{"compound": "glassy InGaZnO₄", "system": "Ga atom (bonded to 4 O; 3.50 Å from the defect) at an O vacancy holding two H (charge +2; as one H on metal and a hydroxyl; the missing O was bonded to 1 Ga and 3 Zn; nearest metals Zn at 1.8 Å, Zn at 1.9 Å, Zn at 2.7 Å, Ga at 3.1 Å and In at 3.4 Å)", "method": "r2SCAN", "remark": "not checked against measurements; a learned potential made the glass; without the cell's charged background, about 0.2 eV higher per unit of positive charge; with the core hole its sign may differ", "initial-state Ga 1s binding-energy shift (relative to its element's mean in the defect-free film) [eV]": -0.18, "initial-state Ga 1s binding-energy shift (relative to the same atom without the defect) [eV]": -0.09}